{"compound": "cubic perovskite BaMoO3", "space_group": "Pm-3m", "system": "Ce_Ba center, 12.5% Ce doping", "method": "r2SCAN", "density of states within about 0.4 eV of the Fermi energy [states/eV per atom]": 0.647}
{"compound": "rhombohedral Tl2MnGeCl6", "space_group": "R-3", "system": "Cl_i⁰ center, 30-atom simulation cell, with respect to the elemental phases", "method": "HSE06", "remark": "not the ground state; doubtful: it includes the strain energy of another functional's geometry", "formation enthalpy [eV]": 1.00}
{"compound": "(010)-oriented orthorhombic VMo2 surface", "space_group": "Cmcm", "system": "d_slab = 19.5 Å", "method": "vdW-DF2", "electron work function [eV]": 4.76}
{"compound": "(010)-oriented orthorhombic AuAg5Zn6 surface", "space_group": "Cmmm", "system": "d_slab = 19.7 Å", "method": "LDA", "electron work function [eV]": 4.65}
{"compound": "trigonal TiVMo2N4", "space_group": "P3m1", "system": "Sn_V center, sublattice concentration 1/4", "method": "r2SCAN+rVV10", "ΔE_sub [eV]": 5.63}
{"compound": "(010)-oriented orthorhombic Rb2AgTaS4 surface", "space_group": "Fddd", "system": "d_slab = 6.8 Å", "method": "PBEsol", "valence band maximum below the vacuum level [eV]": 4.76}
{"compound": "(11-20)-oriented rhombohedral Ti4C3Bi surface", "space_group": "R-3m", "system": "d_slab = 7.9 Å", "method": "mBEEF", "density of states within about 0.2 eV of the Fermi energy [states/eV per atom]": 0.612}
{"compound": "hexagonal Ti6CoGa2", "space_group": "P-62m", "system": "Mn_Ti center (14-fold site), 5.56% Mn doping", "method": "HSE06", "density of states within about 0.4 eV of the Fermi energy [states/eV per atom]": 0.590, "near-EF spin polarization [%]": -14.57, "total spin moment ms of the cell [Bohr magnetons]": 2.54, "largest atomic spin magnetic moment [Bohr magnetons]": 4.113}
{"compound": "(100)-oriented tetragonal VGeSb surface", "space_group": "P4/nmm", "system": "d_slab = 3.6 Å", "method": "HSEsol", "net spin moment [Bohr magnetons per atom]": 0.67}
{"compound": "InAl3B2P6", "space_group": "P1", "method": "r2SCAN", "lattice parameter a [Å]": 3.657, "lattice parameter b [Å]": 6.182, "cell length c [Å]": 9.783}
{"compound": "HfZrZn4", "space_group": "F-43m", "system": "Al substituting for Zn, 1 in 16", "method": "HSE06", "density of states within about 0.4 eV of the Fermi energy [states/eV per atom]": 0.810}
{"compound": "(110)-oriented tetragonal Ti5Co3Al2 surface", "space_group": "P4/mmm", "system": "d_slab = 4.0 Å", "method": "PBEsol+SOC", "net spin moment [Bohr magnetons per atom]": 0.11}
{"compound": "SnGe2", "space_group": "I41/amd", "system": "(101) surface, 8.2 Å film, hydrogen-capped", "method": "r2SCAN", "valence band maximum below the vacuum level [eV]": 4.50}
{"compound": "Ta2WB2", "space_group": "P4/mbm", "method": "PBEsol", "E_form [eV/atom]": -0.72}
{"compound": "Mg2NiPdO6", "space_group": "R3", "method": "MS2", "calculated electronic band gap [eV]": 1.84}
{"compound": "(110)-oriented tetragonal HgGeSb2 surface", "space_group": "I-42d", "system": "d_slab = 9.0 Å", "method": "r2SCAN+SOC", "valence band maximum below the vacuum level [eV]": 4.61}